Compound, System, Method, Result
uncovered (10-10) face of ZnO in the wurtzite structure, "reaction SiH(NMe2)3 → SiH(NMe2)2* + NMe2* (dissociative adsorption), cell cross-section 1.34 nm² parallel to the surface", r2SCAN+rVV10, new Si-O bond length in the product 1.63 Å; new N-Zn bond length in the product 1.93 Å
Si(110) with a monolayer of H (one on each outermost Si atom), "etch step (*Si)(*SiH)2Si(OH) + H2O2(g) → (*Si)(*SiH)Si(OH)2 + *SiH(OH) (H2O2 breaking the Si-Si chain bond), computational cell spanning 1.25 nm² in the surface plane", r2SCAN+rVV10, "shorter formed Si–O bond length, final state 1.65 Å; d(Si-O) of the newly formed bond in the product, longer of two 1.68 Å"